Computed values

- Nb1 O4 V1 (I-4m2), Sn at the Nb position, dopant: Sn, 11.1%: DFT-LDA density of states within about 0.4 eV of the Fermi level 0.518 states/eV per atom, spin polarisation near the Fermi level 88.38 %, net spin moment of the cell 16.06 μB, largest spin moment on one atom 1.653 μB